First-principles data

Compound & Theory & Remark & Migration barrier of the Ru_Rh–V_Rh complex in the [-111] direction [eV] & Migration barrier of the Ru_Rh–V_Rh complex in the [1-45] direction [eV] & Diffusion barrier of the Ru interstitial or interstitialcy along [-111] [eV] \\
\hline
grain boundary diffusion of Ru along the Σ7 (321)[-111] symmetric tilt boundary in fcc Rh & r²SCAN & this method missed its lab check & 1.05 & 1.22 & 1.51 \\